Computed values

wurtzite ZnO in P63mc, interstitial N, charge +1, spin 1, about Cs symmetry, nucleus: Zn with 4 O at 1.92 to 2.13 Å, 2.85 Å from the atom with the most spin; PBEsol on HSE06 geometries; ⁶⁷Zn quadrupolar coupling constant C_Q 41.7 MHz; Voronoi atomic spin population ρ 0.022 electrons